Compound & Space group & Case & Functional & Result \\
\hline
MgO & Fm-3m & Cr on Mg's site, charge 0, spin 2, about D4h symmetry & PBEsol on HSE06 geometries & total chromium spin population 3.57 electrons; total magnesium spin population 0.07 electrons; total oxygen spin population 0.37 electrons \\
Si2N2O & Cmc2_1 & chromium substituting for silicon (Cr_Si), -2 charge state, S = 2, near-C1 symmetry & PBEsol on HSE06 geometries & total chromium spin population 3.48 electrons; total nitrogen spin population 0.24 electrons; total oxygen spin population 0.13 electrons; total silicon spin population 0.15 electrons \\
anatase TiO2 & - & chromium substituting for titanium (Cr_Ti), Q = +1, S = 1/2, point group ~Cs & DD-PBE0 on HSE06 geometries & total chromium spin population 1.11 electrons; total oxygen spin population -0.14 electrons; total titanium spin population 0.03 electrons \\